Simulation summary

Compound  Case  Method  Remark  Result
amorphous InGaZnO4 of low density (5.24 g/cm³)  O atom (bonded to 1 In, 2 Ga and 1 Zn; to 2 Ga and 1 Zn without the defect; 3.90 Å from the defect) at interstitial H (charge -1; as a hydroxyl; nearest metals In at 2.6 Å, Zn at 2.6 Å, Ga at 3.0 Å, Ga at 3.0 Å and Ga at 3.1 Å)  LAK on r2SCAN geometries  such values missed their lab check; a learned potential made the glass; metals trap two of the electrons, and in HSE06 such forms are almost never as stable as charge +1  C_Q (e²qQ/h) of ¹⁷O 3.64 MHz
amorphous In-Zn oxide (In:Zn = 1:3)  O atom (bonded to 1 In and 3 Zn at 1.89 to 2.14 Å), defect-free, quenched sample 1  HSE06 on r2SCAN geometries  such values missed their lab check; a learned potential made the glass  C_Q (e²qQ/h) of ¹⁷O 1.96 MHz
amorphous indium gallium zinc oxide with an atomic ratio of In:Ga:Zn = 2:1:2  O atom (bonded to 2 In and 1 Zn; 3.57 Å from the defect) at an O vacancy holding one H (charge +1; as H on metal; the missing O was bonded to 3 In and 1 Zn; nearest metals Zn at 1.8 Å, In at 2.2 Å, In at 2.4 Å, In at 2.6 Å and In at 3.2 Å)  DFT (r2SCAN)  such values missed their lab check; a learned potential made the glass  C_Q (e²qQ/h) of ¹⁷O 5.57 MHz; asymmetry parameter η of the electric field gradient tensor 0.42
amorphous indium gallium zinc oxide with an atomic ratio of In:Ga:Zn = 1:3:2  O atom (bonded to 1 In and 2 Zn at 1.90 to 2.06 Å), quenched structure 7, no defects  r2SCAN with semicore states  such values missed their lab check; a learned potential made the glass  C_Q (e²qQ/h) of ¹⁷O 4.78 MHz
amorphous indium gallium zinc oxide with an atomic ratio of In:Ga:Zn = 3:1:2  O atom (bonded to 2 In and 1 Zn; 3.09 Å from the defect) at an O vacancy holding two H (charge +2; as one H on metal and a hydroxyl; the missing O was bonded to 4 In; nearest metals In at 2.0 Å, In at 2.2 Å, In at 2.3 Å, In at 2.5 Å and Ga at 3.5 Å)  DFT (r2SCAN)  such values missed their lab check; a learned potential made the glass; includes a lasting rearrangement of the glass  C_Q (e²qQ/h) of ¹⁷O 5.34 MHz; asymmetry parameter η of the electric field gradient tensor 0.58
amorphous In-Ga oxide (In:Ga = 3:1)  O atom (bonded to 2 In and 1 Ga at 1.89 to 2.15 Å), defect-free, quenched sample 1  r2SCAN with semicore states  such values missed their lab check; a learned potential made the glass  C_Q (e²qQ/h) of ¹⁷O 3.82 MHz
amorphous indium gallium zinc oxide with an atomic ratio of In:Ga:Zn = 10:1:1  O atom (bonded to 4 In; 2.96 Å from the defect) at interstitial H (charge -1; as H on metal; nearest metals In at 1.8 Å, In at 2.1 Å, In at 2.8 Å, In at 2.8 Å and In at 2.8 Å)  LAK on r2SCAN geometries  such values missed their lab check; a learned potential made the glass; usually not the lowest form at this charge; the sign means little, as η is near 1  C_Q (e²qQ/h) of ¹⁷O 1.63 MHz
amorphous InZnO_x (In/Zn = 1/2)  O atom (bonded to 2 In and 2 Zn at 2.04 to 2.26 Å), quenched structure 2, no defects  HSE06 on r2SCAN geometries  such values missed their lab check; a learned potential made the glass  C_Q (e²qQ/h) of ¹⁷O -2.38 MHz
amorphous In-Ga-Zn oxide (In:Ga:Zn = 3:1:1)  O atom (bonded to 4 In; 3.80 Å from the defect) at interstitial H (charge -1; as a hydroxyl; nearest metals In at 2.4 Å, In at 2.5 Å, In at 2.9 Å, Ga at 2.9 Å and Ga at 3.3 Å)  LAK on r2SCAN geometries  such values missed their lab check; a learned potential made the glass; metals trap two of the electrons, and in HSE06 such forms are almost never as stable as charge +1  C_Q (e²qQ/h) of ¹⁷O -2.14 MHz
amorphous InGaO_x (In/Ga = 2/1)  O atom (bonded to 4 In at 2.07 to 2.18 Å), quenched structure 1, no defects  r2SCAN with semicore states  such values missed their lab check; a learned potential made the glass  C_Q (e²qQ/h) of ¹⁷O -2.40 MHz
amorphous InZnO_x (In/Zn = 1/5)  O atom (bonded to 1 In and 3 Zn at 1.93 to 2.12 Å), quenched structure 2, no defects  HSE06 on r2SCAN geometries  such values missed their lab check; a learned potential made the glass  C_Q (e²qQ/h) of ¹⁷O -1.34 MHz
amorphous GaZnO_x (Ga/Zn = 5/1)  O atom (bonded to 2 Ga and 2 Zn at 1.91 to 2.06 Å), quenched structure 2, no defects  HSE06 on r2SCAN geometries  such values missed their lab check; a learned potential made the glass  C_Q (e²qQ/h) of ¹⁷O 3.20 MHz